DFT results

TASK run on an O vacancy with added NH near the interface of amorphous Al2O3 on amorphous InGaZnO4, 5.1 Å into the amorphous Al2O3 from interface 1 (remark: one site in one model; one charge is only metastable; the glass itself may hold the carrier; the passivant doesn't stay bonded at the defect; the same calculation in HSE06 missed its lab check) finished: thermodynamic charge-state transition energy (+1/0) measured from the valence band top of amorphous InGaZnO4 = -0.68 eV
r2SCAN meta-GGA run on non-crystalline In-Zn oxide of metal composition In:Zn = 5:1, In atom (bonded to 6 O; 3.80 Å from the defect) at an O vacancy (charge +2; the missing O was bonded to 1 In and 2 Zn; nearest metals In at 2.4 Å, Zn at 2.4 Å, Zn at 2.7 Å, In at 3.6 Å and In at 3.7 Å) (remark: not checked against measurements; a learned potential made the glass; without the cell's charged background, about 0.2 eV higher per unit of positive charge; with the core hole its sign may differ) finished: In 1s binding energy shift without final-state effects, relative to the In average in the defect-free film = 0.42 eV, In 1s BE shift (initial state only, same atom, defective minus pristine) = 0.04 eV
optB88-vdW//rev-vdW-DF2 run on elementary step CH3CHCHC(CH3)O* → CH3CCHC(CH3)O* + H* at the Al/Sc-terminated (111) surface of Al3Sc (remark: not checked against measurements) finished: reaction energy at infinite separation of the adsorbed species = -0.18 eV
r2SCAN meta-GGA run on bixbyite In2O3, interstitial N diffusion, path: the lowest for long-range travel, charge +3 (remark: not checked against measurements) finished: E_m = 0.90 eV
HSE06 hybrid DFT run on polar orthorhombic (Pca21) ZrO2 with Sn on 3.12% of the cation sites, stress-free, one quasi-random Zr31SnO64 cell, single domain, axis 1 the long one and 3 along the polarization as counted from fluorite (remark: not checked against measurements) finished: piezoelectric coefficient d33 = -2.1 pm/V, piezoelectric coefficient d31 = -6.3 pm/V, piezoelectric coefficient d32 = -2.4 pm/V, piezoelectric coefficient d15 = -5.2 pm/V, piezoelectric coefficient d24 = 6.6 pm/V, film piezoelectric modulus d33,f under substrate clamping, along c = -4.28 pm/V
rev-vdW-DF2 with HSE06 band edges run on Al7BN8 (Cm), P on B's site, an ordered alloy, with the pure elements as reservoirs (remark: not checked against measurements) finished: energy of defect formation with the Fermi level at the gap centre = 1.16 eV, most stable charge state with the Fermi level at midgap = 2 e
r²SCAN+rVV10 in VASP run on CO2 on bare CoSi2(111) terminated by a Si-Co-Si trilayer, not dissociated, surface concentration 0.91E14 cm-2 (remark: not checked against measurements) finished: adsorption energy E_ads (negative = exothermic) = -0.96 eV
scalar-relativistic Hartree-Fock run on single gas-phase pair of neutral Kr and Sr atoms, lowest state found, referenced to the free atoms (remark: not checked against measurements) finished: two-body interaction energy at 3.5 Å separation = 0.311 eV, two-body interaction energy at 3.75 Å separation = 0.218 eV, two-body interaction energy at 4 Å separation = 0.151 eV
r²SCAN+rVV10//rev-vdW-DF2 run on conversion of 2 Ru(CO)4 and 3 SiH3N(CH3)2 gas molecules into one formula unit of solid Ru2Si3 plus 3 CH3NCH2, 8 CO and 6 H2 in the gas phase (remark: this method missed its lab check, putting depositions too far uphill) finished: ΔE_rxn (electronic) = 5.33 eV, free energy change of the reaction at 200 °C, 1 bar of each gas = -2.98 eV, free energy change of the reaction at 300 °C, 1 bar of each gas = -4.48 eV, free energy change of the reaction at 400 °C, 1 bar of each gas = -5.99 eV
rev-vdW-DF2 run on the reaction Ti(CH3)2* → Ti(CH3)* + CH3* on Si-terminated C54-TiSi2(111) (remark: the saddle is mainly another motion than the bond's breaking) finished: transition-state Ti–C bond length for the bond being broken = 2.15 angstrom, imaginary frequency of the transition state (magnitude, rigid slab) = 86 cm-1, net charge on the adsorbate at the saddle point (Bader partitioning) = 0.51 e, zero-point energy correction to the forward activation energy = -0.05 eV
optB86b-vdW run on 180°-twisted HfSe2 bilayer shifted halfway from AbC AcB to AbC BaC stacking, out-of-plane pressure of 1 GPa, stacking labeled bottom to top, anions in uppercase (remark: not checked against measurements; sensitive to the choice of valence shells) finished: relative energy (enthalpy) vs. AbC AcB stacking = 19.10 meV per unit cell, interlayer gap Δz between the interfacial atomic planes = 3.065 angstrom
HSE06-D3(BJ)//r²SCAN+rVV10 run on amorphous SiO2 film surface with an areal OH density of 4.1/nm², reaction [C2F3O2]* + MoCl5 → Cl* + [C2F3O2]MoCl4 at a full inhibitor layer of CF3COOH (bound by CF3COOH + OH* → C2O2F3* + H2O; 3.4 per nm²), less one molecule per cell,, cell footprint 1.45 nm² (remark: not checked against measurements; one patch of a glass that a learned potential made; the slab has a lower form) finished: saddle-point energy relative to the isolated reactants = 1.38 eV, barrier height measured from the adsorbed state = 2.15 eV, reaction energy from the separated reactants to the adsorbed products = -0.14 eV, reaction energy from the separated reactants to the separated products = 0.22 eV
RPBE on r²SCAN+rVV10 geometries run on a shorted capacitor of wurtzite Al0.75Y0.25N (0001) between N-ended TaN(111) electrodes, 8 cation planes thick, ordered alloy with zigzag chains of the rarer cation, rock-salt TaN strained to fit the film, abrupt single-domain model (remark: the same calculation in r2SCAN+rVV10 missed its lab check; the electrode is strained by up to 7.8%; an electrode reconstructed; includes any change in the interface's bonding) finished: ΔΦ_B for electrons (P away from electrode − P toward electrode) = -0.26 eV
RPBE//rev-vdW-DF2 run on reaction Ru(cymene)(chd)* → Ru(chd)* + cymene* on Ru(0001) precovered with 0.6 cymene per nm², 1.59 nm² cell, chd: 1,3-cyclohexadiene, cymene: p-cymene (remark: the barrier may be too high, as the path starts above the reactants' lowest state; the clean surface's value is doubtful) finished: ΔE_TS relative to the clean surface (gas-phase reference for both) = 0.31 eV
harmonic transition-state theory on optB88-vdW//rev-vdW-DF2 run on CHCHCHCO(ads) → CHCHCHC(ads) + O(ads) on the Cu(111) surface (remark: the same calculation in rev-vdW-DF2 missed its lab check on barriers) finished: log10 of the forward rate constant in s⁻¹ at 200 °C = -2.8, log10 of the forward rate constant in s⁻¹ at 300 °C = -0.1, log10 of the forward rate constant in s⁻¹ at 400 °C = 1.9, log10 k_b (s⁻¹ per site, unit coverages) at 300 °C = 5.9
PBEsol on r²SCAN+rVV10 geometries run on anatase TiO2 with 4 Sn for Ti in 8 formula units, one quasi-random cell, stress-free, space group P2221, the ideal anatase cell's axes a ≤ b (remark: not checked against measurements) finished: mean Z*_aa(O) = -2.57 e, ⟨Z*_bb⟩ of O = -2.57 e, average dynamical effective charge of oxygen in the c direction = -2.39 e
binary-encounter-Bethe (BEB) theory on Hartree-Fock orbitals with an ωB97M-V threshold run on gaseous Ti(vinyl)4, name: tetravinyltitanium (remark: not checked against measurements; Hartree-Fock's electronic state may differ from DFT's) finished: electron-impact total ionization cross section (TICS) at 70 eV = 23.1 Å², electron-impact total ionization cross section (TICS) at 100 eV = 22.4 Å², electron-impact total ionization cross section (TICS) at 200 eV = 17.6 Å², electron-impact total ionization cross section (TICS) at 500 eV = 10.3 Å², electron-impact total ionization cross section (TICS) at 1000 eV = 6.25 Å²
r²SCAN molecular dynamics run on (0001) facet of a graphite crystal, one impact of a neutral 5 eV Ar atom, incident axis tilted 45° from the surface normal, two top-layer C atoms 1.90 and 1.47 Å off axis, slab T = 0 K, depth from the top host atom (+ below, − above) (remark: the total energy wasn't well conserved; one trajectory, not a mean) finished: kinetic energy of the projectile at t = 80.6 fs = 2.54 eV, kinetic energy of the projectile at t = 98.8 fs = 2.71 eV, kinetic energy of the projectile at t = 117 fs = 2.77 eV, kinetic energy of the projectile at t = 135.2 fs = 2.79 eV, kinetic energy of the projectile at t = 153.3 fs = 2.79 eV
ωB97M-V//ωB97X-V run on gaseous Ni(tmeda)(HCOO)Cl, tmeda: tetramethylethylenediamine finished: ground-state multiplicity = 3
r²SCAN on r²SCAN+rVV10 geometries run on paired Sc_Al substituents at the 180° DW on (11-20) in wz-AlN, armchair wall between inversion domains, defect charge 0, coordinates (0.333, 0.667, 0) and (-0.333, 0.333, -0.5) referred to the nonpolar parent cell, one complex in 107 Å² of wall (remark: not checked against measurements) finished: defect binding energy at the domain wall, where positive values favour binding = 0.103 eV, defect energy offset between the two domains, magnitude = 0.000 eV
r²SCAN+rVV10 on rev-vdW-DF2 geometries run on pristine (001) facet of monoclinic-phase HfO2, ordered monolayer of the thiol C11H24S (R-SH → RS* + H*, R = undecyl, H* on a surface anion), Γ = 3.79 molecules nm⁻², 1/cell (remark: this kind of calculation missed its lab check; such changes were mostly too negative) finished: change in work function after coating, taken as the vacuum-level step with band bending neglected = -1.24 eV
optB88-vdW//rev-vdW-DF2 run on reaction Ti(N(CH3)2)Cl2* → Ti(N(CH3)2)Cl* + Cl* on N/Ti-terminated TiN(100) (remark: this method puts whole depositions too far uphill) finished: reaction energy at infinite separation of the adsorbed species = 0.69 eV
RPBE on rescaled rev-vdW-DF2 geometries run on substitutional boron impurity on a host site 0.7 Å below the stepped (211) face of iridium, boron relaxes away from the ideal site (remark: the same calculation in rev-vdW-DF2 missed its lab check on pure metals) finished: substitution energy of B for Ir (B referenced to gas-phase BH3 minus 3/2 H2, Ir to solid Ir) = -0.22 eV, energy change on moving the impurity to this site from an equivalent site 4.6 Å below the surface = -0.89 eV
ωB97M-V/SMD//B3LYP-D4 run on second transition state in the aqueous cleavage of the Si-Ge bond of Si(OSiH3)3-GeH3 (a cluster model of SiGe under its native oxide) by HF, 3 further explicit waters, etchant at 1 mol/L, associative path; at this point: Si-Ge breaks finished: Wiberg bond order between the central Si and the leaving Ge = 0.34, central Si atomic charge (IAO) = 1.85 e, partial charge on the leaving germanium from intrinsic atomic orbital analysis = -0.26 e